Calculated properties

* clean (100) surface of TiN, reaction C4H10O3P* + H2 → BuPO3H2 + H* at a full inhibitor layer of butylphosphonic acid (bound by BuPO3H2 → PC4H10O3* + ½ H2; 5.6 per nm²), simulation cell cross-section 1.78 nm²: r²SCAN+rVV10 H–O separation at the saddle point for the bond that forms 1.01 Å, H-H distance at the transition state, for a bond that the reaction breaks 1.35 Å, shorter of the two scissile oxygen–titanium bond distances at the transition state 2.19 Å, longer of the two scissile O–Ti bond lengths in the TS geometry 2.19 Å, lower bound for the imaginary normal-mode frequency of the first-order saddle point 478 cm⁻¹, zero-point energy difference between the transition state and the separated reactants 0.14 eV
* bare W(110), (cyclopentadienyl)tris(dimethylamido)hafnium adsorbed on a full inhibitor layer of hexanethiol (bound by HexSH → C6H13S* + ½ H2; 6.1 per nm²), 1.48 nm² cell, gas at 10 Pa: transition-state theory on optB88-vdW//r²SCAN+rVV10 (remark: not checked against measurements; with estimated vibrations) log10(θ) at adsorption-desorption equilibrium for the intact molecule, 250 °C, reactions ignored -8.7
* a-HfO2 with a surface OH coverage of 6.7 per nm², reaction [C6H5N]H* + Y(MeCp)3 → [C6H5N]Y(MeCp)2* + MeCpH (Y(MeCp)3 = tris(methylcyclopentadienyl)yttrium) at a full inhibitor layer of aniline (bound by aniline + OH* → C6H6N* + H2O; 4.2 per nm²), less one molecule per cell,, simulation cell cross-section 1.19 nm²: HSE06-D3(BJ)//r²SCAN+rVV10 (remark: not checked against measurements; an unconfirmed saddle; one patch of a glass that a learned potential made) TS energy relative to separated reactants 1.48 eV, reaction barrier from the adsorbed state 2.50 eV
* a-SiO2 with a surface OH coverage of 4.1 per nm², reaction [C8H18O3P]* + Ru(tmm)(CO)3 → [C8H18O3P]Ru(tmm)(CO)2* + CO (Ru(tmm)(CO)3 = tricarbonyl(trimethylenemethane)ruthenium) at a full inhibitor layer of octylphosphonic acid (bound by OctPO3H2 + OH* → PC8H18O3* + H2O; 4.1 per nm²), less one molecule per cell,, 1.45 nm² supercell, gas pressure 10 Pa: transition-state theory on ωB97M-V//r²SCAN+rVV10 (remark: not checked against measurements; an unconfirmed saddle; one patch of a glass that a learned potential made; the reference layer relaxed to a lower form; the separated products may be too high; the slab has a lower form; with estimated vibrations) log₁₀ of the net reaction rate per surface site (s⁻¹) at 150 °C, side reactions ignored -19.3, log₁₀ of the net reaction rate per surface site (s⁻¹) at 250 °C, side reactions ignored -15.9, log₁₀ of the net reaction rate per surface site (s⁻¹) at 350 °C, side reactions ignored -13.6
* clean (111) surface of copper, reaction Ru(EtCp)(dmpd) → C14H19Ru* + H* (by C-H scission; Ru(EtCp)(dmpd) = (2,4-dimethylpentadienyl)(ethylcyclopentadienyl)ruthenium) at a full inhibitor layer of acetylacetone (enol) (bound by Hacac → C5H7O2* + ½ H2; 2.7 per nm²), simulation cell cross-section 1.48 nm²: r²SCAN+rVV10 (remark: not checked against measurements; the inhibitors move aside, over an unknown barrier) reaction energy from the separated reactants to the adsorbed products 0.62 eV
* clean (0001) surface of ruthenium, reaction Ru(tmm)(CO)3 → Ru(tmm)(CO)2* + CO* (Ru(tmm)(CO)3 = tricarbonyl(trimethylenemethane)ruthenium) at a full inhibitor layer of (3-aminopropyl)triethoxysilane (bound by APTES → SiC9H22NO3* + ½ H2; 1.3 per nm²), simulation cell cross-section 1.57 nm²: r²SCAN+rVV10 (remark: not checked against measurements; the inhibitors move aside, over an unknown barrier) reaction energy from the separated reactants to the adsorbed products -3.36 eV